Calculated properties

According to SevenNet-l3i5 (machine-learned potential), Cd3Zn2Se3STe (space group Cm, #8) has a polycrystalline transverse sound velocity of 1.787 km s⁻¹ and a Debye temperature from elastic wave velocities of 197.9 K.
According to DFT-PBEsol, NbNi8 (space group I4/mmm, #139) has a polycrystalline transverse sound velocity of 3.159 km s⁻¹ and a Debye temperature from elastic wave velocities of 473.2 K.
According to PET-OMat-S (machine-learned potential), Ir2Si3Ge (space group Pm) has a polycrystalline transverse sound velocity of 2.723 km s⁻¹ and a Debye temperature from elastic wave velocities of 358.8 K.
According to PET-OMat-S (machine-learned potential), Hf2ZrAu3Ag3Zn3 (space group Imm2) has a polycrystalline transverse sound velocity of 1.382 km s⁻¹ and a Debye temperature from elastic wave velocities of 178.6 K.
According to SevenNet-0 (machine-learned potential), Hf2Zr8CuAu (space group I4/mmm, #139) has a polycrystalline transverse sound velocity of 1.196 km s⁻¹ and a Debye temperature from elastic wave velocities of 145.3 K.
According to DFT-PBEsol, MgZn5Se6 (space group Pmm2, #25) has a polycrystalline transverse sound velocity of 2.261 km s⁻¹ and a Debye temperature from elastic wave velocities of 265.2 K.
At the DFT-PBEsol level, ordered Ga0.625In0.375P (space group P3m1, #156) shows a polycrystalline transverse sound velocity of 3.067 km s⁻¹ and a Debye temperature from elastic wave velocities of 362.3 K.
At the DFT-HSE06 level, Mg2SnGeN4 (space group Pmn21, #31) shows a polycrystalline transverse sound velocity of 4.057 km s⁻¹ and a Debye temperature from elastic wave velocities of 577.0 K.